Within r2SCAN ΔSCF, a defect pair of sodium on the copper site and sodium on the copper site in cuprite Cu₂O (charge 0, atom: Na with 4 O at 2.19 to 2.44 Å, part of the defect) (remark: such values missed their lab check, which had only other elements) is found to have a core-level Na 1s binding-energy shift (relative to Na on Cu's site at charge 0) of -0.17 eV, an initial-state part of the Na 1s shift (relative to Na on Cu's site at charge 0) of -0.35 eV and a final-state (screening) part of the Na 1s shift (relative to Na on Cu's site at charge 0) of 0.18 eV. Within PBEsol ΔSCF on r2SCAN geometries, a defect pair of the fluorine self-interstitial and sodium on the calcium site in fluorite CaF₂ (charge 0, atom: Na with 8 F at 2.18 to 2.81 Å, part of the defect) (remark: such values missed their lab check, which had only other elements) is found to have a core-level Na 1s binding-energy shift (relative to Na on Ca's site at charge -1) of 0.39 eV. A defect pair of sulfur on the oxygen site and sodium on the zinc site in wurtzite ZnO (space group P6₃mc, hexagonal) (charge +1, atom: Na with 5 O at 2.16 to 2.72 Å, 3 Zn at 2.61 to 2.79 Å and 1 S at 2.68 Å, part of the defect) was studied in r2SCAN ΔSCF (remark: such values missed their lab check, which had only other elements), where its core-level Na 1s binding-energy shift (relative to Na on Zn's site at charge -1) equals 1.72 eV, its initial-state part of the Na 1s shift (relative to Na on Zn's site at charge -1) equals 1.87 eV and its final-state (screening) part of the Na 1s shift (relative to Na on Zn's site at charge -1) equals -0.15 eV.